Sc6PtSe2 (space group P-62m, no. 189), neutral Pt-on-Sc antisite defect (4-fold site), 27-site supercell by r²SCAN -> mean outward NN displacement Δr around the defect 0.124 Å, displacement d_max of the most displaced host atom 0.616 Å
Ti2TaMo2 (space group R-3m, no. 166) by EAM (force field) -> bulk modulus K 165 GPa
ScMnGe (space group I4/mmm), (001) surface, 13.4 Å film by LDA -> magnetic moment 0.44 Bohr magnetons per atom
GdCu2In, thin film exposing the (110) face, thickness ~9 Å, Hf replacing the outermost Gd atoms by HSE06 -> N(E) within ~0.2 eV of EF 0.447 states/eV per atom, spin polarization near the Fermi level 9.46 %, largest local spin magnetic moment μ_spin 7.142 μ_B
Pt2PdGe (space group Fmmm, no. 69), substitutional Ag impurity at the Pt site (13-fold site), 1 of 16 replaced by HSE06 -> N(E) within ~0.4 eV of EF 0.206 states/eV per atom
CoPtCu2 (space group I4/mmm, no. 139) by PBEsol+SOC -> magnetic moment 0.52 Bohr magnetons per atom
Hg3S2Te (space group Cc), (010) surface, 19.4 Å film by HSEsol -> calculated band gap 0.66 eV
SbTeBr (space group P3m1, no. 156), atomically thin sheet, number of layers: 1 by LDA -> harmonic average of the effective mass of holes over crystal directions 0.845 m0
TaMoSi(10-10) surface (space group P-62m, no. 189), film 17.9 angstroms in thickness by rev-vdW-DF2 -> N(E) within ~0.2 eV of EF 0.482 states/eV per atom
purple plague (AuAl2) (space group Fm-3m, no. 225), (311)-oriented surface, film 5.4 angstroms in thickness by PBEsol+D3 -> WF 4.39 eV
KV5S8 (space group C2/m, no. 12), neutral S-site vacancy (site 1 of 4), 28-site supercell by r²SCAN (remark: doubtful: the average over energy may be far from the value at the Fermi level itself, and can even change the other way) -> N(E) within ~0.4 eV of EF 0.376 states/eV per atom, spin polarization near the Fermi level 94.01 %
Ru, substitutional Fe impurity, 1 of 36 replaced by r²SCAN -> unit-cell parameter a 2.699 Å, unit-cell edge length c 4.266 Å, avg. dopant–NN distance (12 neighbors) 2.671 Å, per-atom volume change ΔV/V0 -0.255 %
K4ZnSb2 (space group R-3m), Ag substituting for Zn, 1 in 4 by HSE06 -> total spin magnetic moment of the cell 1 μ_B, largest local spin magnetic moment μ_spin 0.229 μ_B
K4LiCuAsSb (space group Cm, no. 8) by PBEsol (remark: doubtful) -> static dielectric constant 12.5
Pd3Ni7(110) surface (space group C2/m, no. 12), film 10.4 angstroms in thickness by PBEsol -> WF 4.87 eV
Cd4ZnS4Se (space group Imm2), In substituting for Cd (site 4 of 4), 1 in 12 by PBEsol -> calculated largest Eg near the Fermi energy 0.746 eV, calculated ε(lowest unoccupied) − ε(highest occupied) 0.000 eV
WAu5ZnPd (space group Fmm2, no. 42) by PBEsol -> N(E) within ~0.4 eV of EF 0.608 states/eV per atom
chalcopyrite CdGeP2 (space group I-42d, no. 122), substitutional B impurity at the Ge site, 1 of 8 replaced by MACE-MPA-0+D3(BJ) (machine-learned potential) -> substitutional energy 0.49 eV
Sc6Bi3SbTe2 (space group C2, no. 5) by PBEsol -> formation energy per atom -0.94 eV/atom
MoCo3Al2 (space group P4/mmm), (101) surface, 7.9 Å film by PBEsol -> WF 4.25 eV
Cs2In2As2O(010) surface (space group C2/m, no. 12), film 10.8 angstroms in thickness by PBEsol -> E_surf 0.48 J/m2
YAgS2(11-20) surface (space group P3m1, no. 156), film 10.0 angstroms in thickness by vdW-DF3-opt1 (remark: doubtful: it includes the strain energy of another functional's geometry) -> E_surf 0.76 J/m2
CrRh4 (space group I4/m) by r²SCAN (remark: doubtful: it includes the strain energy of another functional's geometry) -> formation energy per atom -0.07 eV/atom
TiPd3 (space group I4/mmm, no. 139) by r2SCAN+rVV10 -> N(E) within ~0.4 eV of EF 0.568 states/eV per atom
TaSe2H (space group Cm) by PET-MAD-S 1.6+D3(BJ) (machine-learned potential) -> isotropic shear modulus μ (Hill approximation) 30.90 GPa, Hill Young's modulus EH 77.87 GPa, polycrystalline Poisson's ratio ν (Hill average) 0.260
Zr2NbSi2(100) surface (space group P4/mbm, no. 127), film 10.3 angstroms in thickness by r²SCAN -> mean distance to the closest neighbouring atom 2.593 Å, film thickness t from the outermost nuclear positions 8.988 Å, shortest interatomic distance 2.425 Å
SnGeS2Se2 (space group Cm) by PBEsol+D3(BJ) (remark: doubtful: differences from other cells or methods may come from unequal k-meshes, smearings or other settings) -> electron effective mass 0.37 m0
Mg2Pd4In3(11-20) surface (space group P-3m1, no. 164), film 6.8 angstroms in thickness by HSE06 -> N(E) within ~0.2 eV of EF 0.319 states/eV per atom
rock-salt SrS (space group Fm-3m), (110) surface, 8.4 Å film by HSE06 -> calculated band gap 3.12 eV; vs lab value: bulk SrS (face-centred cubic, Fm-3m): band gap 4.3 eV
GaAlBAs3 (space group Cm, no. 8), neutral B self-interstitial, 36-site supercell by TASK -> calculated largest Eg near the Fermi energy 1.241 eV, calculated ε(lowest unoccupied) − ε(highest occupied) 0.000 eV
BaLaNO(100) surface (space group Pca21, no. 29), film 3.7 angstroms in thickness by PBEsol -> electron affinity 1.27 eV
RbCaSb (space group P4/nmm), (100) surface, 13.3 Å film by HSE06 -> IP 3.82 eV